Computed values

La2Be2O5 [C2/c] was studied in DFT-PBE, where its theoretical density equals 4.51 g/cm³, its energy above the convex hull of competing phases equals 181 meV/atom and its cohesive energy per atom equals 6.44 eV per atom. In experiments on La2Be2O5 (monoclinic, C2/c), the density is 6.061 g/cm³ (single crystal, X-ray density, X-ray diffraction).